## [B(HPO₄)(OH)₂]- in aqueous media, trigonal planar, singlet, ligand bound by 1 phosphoryl O, protonated at phosphoryl O; ligand, in any protonation state: phosphate
B3LYP-D4/C-PCM with no outer waters results
bond length from B to the ligand's phosphoryl O: 1.391 Å
d_min(B–OH): 1.362 angstrom
longest B–OH bond length: 1.367 angstrom